With r²SCAN+rVV10, we obtain for the etch step *Al + *OH + HBr(g) → *Al-Br + H2O(g) (HBr turning OH into H2O) on AlN(10-10) with each topmost Al capped by one OH and each topmost N by one H (cell area 0.93 nm²) (remark: the saddle covers only a later part of the step; the surface is metastable, as it has a lower form; so low a frequency is only rough) a ν_imag(TS) (lower bound) of 122 cm⁻¹.
With transition-state theory on HSE06-D3(BJ)//r²SCAN+rVV10, we obtain for the etch step *TiF + *O + HF(g) + HF(g) → *TiF-F + *O-H + HF(g) (HF splitting its H-F bond over TiF and O, with a second HF as the proton's relay) on rutile-type TiO2(110) fluorinated to 5.2 terminal F and 5.2 bridging F per square nanometer (1.15 nm² supercell) (remark: not checked against measurements; sensitive to the slab's thickness; the products lie above the transition state; the surface is metastable, as it has a lower form) a log10 of the kinetic constant in s⁻¹ for the adsorbed molecule passing over the barrier at 25 °C of -13.3, a log10 of the kinetic constant in s⁻¹ for the adsorbed molecule passing over the barrier at 250 °C of -3.1 and a log10 of the kinetic constant in s⁻¹ for the adsorbed molecule passing over the barrier at 600 °C of 2.3.
With rev-vdW-DF2, we obtain for an adatom of Au on free-standing monolayer 1T-ZrS2 (remark: depends on the cell's size; not checked against measurements) a formation enthalpy of the neutral defect with respect to fcc Au of 1.75 eV.
Calculations on one tin atom incorporated on the silicon sublattice of NiSi at 2.5 Å below the Ni/Si-terminated (111) face (axes chosen so that b < a < c) with BEEF-vdW on rescaled rev-vdW-DF2 geometries (remark: the same calculation in rev-vdW-DF2 missed its lab check on pure metals) yield a formation energy of substitutional Sn on the Si site (relative to bulk solid α-Sn and Si) of 1.20 eV and a ΔE_seg (this site minus the equivalent site at 4.9 Å depth) of -0.04 eV.
Calculations on the gas-phase dissociative electron attachment e⁻ + AsH2(OMe) → AsH2 + OCH3⁻ with r²SCAN-D4//ωB97X-D3(BJ) (remark: not checked against measurements) yield a thermodynamic threshold energy at 0 K of 1.20 eV.
With transition-state theory on HSE06-D3(BJ)//r²SCAN+rVV10, we obtain for the reaction O-[C4H12NSi]* + Hf(NO3)4 → O-Hf(NO3)3* + [C4H12NSi]NO3 at a full inhibitor layer of bis(dimethylamino)dimethylsilane (bound by SiMe2(NMe2)2 + H* → SiC4H12N* + C2H7N; 2.1 per nm²), less one molecule per cell, on amorphous SiO2 with 4.1 OH per nm² (1.45 nm² cell, gas at 10 Pa) (remark: not checked against measurements; one patch of a glass that a learned potential made; the reference layer relaxed to a lower form; the slab has a lower form; with estimated vibrations) a log10(r_net / s⁻¹) per site at 150 °C, competing reactions neglected of -20.1, a log10(r_net / s⁻¹) per site at 250 °C, competing reactions neglected of -16.8 and a log10(r_net / s⁻¹) per site at 350 °C, competing reactions neglected of -14.5.
Calculations on an adlayer of N(CH3)3 on Co(0001) (0.85 nm² cell) with rev-vdW-DF2 yield a Φ(θ = 1.2 nm⁻²) of 3.95 eV, a mean Bader partial charge summed over each adsorbate, at 1.2 adsorbates per square nanometer of 0.04 e, a Φ(θ = 2.4 nm⁻²) of 3.30 eV and a mean Bader partial charge summed over each adsorbate, at 2.4 adsorbates per square nanometer of 0.00 e.
Calculations on In-doped m-HfO2 (P21/c), 12.5 cat% In, with 3.12% compensating O vacancies (fully relaxed, single Hf28In4O62 SQS) with DFT (LDA) yield a mean static k value at fixed strain of 16.8, a lowest principal low-frequency permittivity at constant strain, electronic plus ionic of 14.5, an intermediate principal static κ at fixed strain of 17.0 and a highest principal static relative permittivity at constant strain of 18.9.